## MgCu₆Zn (P4/mmm), ε_biax = +1.6% in the (110) plane, all other strains zero
r²SCAN+D4 results
theoretical band gap: 0.00 eV

## In₂GaN₃ (Imm2)
HSEsol results
theoretical band gap: 1.00 eV

## WReS₂Se₂ (P6̄m2)
rev-vdW-DF2 results
theoretical band gap: 0.00 eV

## Ca₃GeP (Pm3̄m)
DFT-PBEsol results
theoretical band gap: 0.00 eV